DFT results

crystal; case; theory; remark; Bader charge on the attacked Hf atom [e]; QTAIM charge of the leaving O atom [e]; net Bader charge on the reacting molecule's O [e]; Bader charge on the transferred H atom [e]
a-HfSiO4; reaction Hf-O + CH3OH → Hf-OCH3 + H-O of one molecule with one Hf-O bond, in the product, at one 1.87 Å Hf–O bond picked for a low product, with the attacked Hf bonded to 6 O, and the leaving O to 2 Hf at 149° to the bond; r2SCAN+rVV10; "a learned potential made the glass; other bonds change too; the attacked bond doesn't fully break"; 2.67; -1.31; -1.21; 0.64